Simulation summary

TaS$_{2}$ (0001)/HfSi$_{2}$ (001) stack / r2SCAN+rVV10 / ideal work of separation (W$_{sep}$): 1.18 J/m2 / minimum distance across the interface d$_{min}$: 2.31 Å / contact potential difference: 1.64 eV
Pt (111)/HfSi$_{2}$ (021) stack / r2SCAN+rVV10 / ideal work of separation (W$_{sep}$): 4.42 J/m2 / minimum distance across the interface d$_{min}$: 2.25 Å / contact potential difference: 0.983 eV
HgCdO$_{2}$ (100)/CdTe (110) stack / r2SCAN+rVV10 / ideal work of separation (W$_{sep}$): 0.694 J/m2 / minimum distance across the interface d$_{min}$: 2.29 Å / interfacial dipole shift: -0.348 eV
P-3m1 MgBr2(0001) on Cm ScAl3N4(010) [wurtzite (11-20)] / r2SCAN+rVV10 / ideal work of separation (W$_{sep}$): 0.269 J/m2 / minimum distance across the interface d$_{min}$: 2.99 Å / interfacial dipole shift: -0.251 eV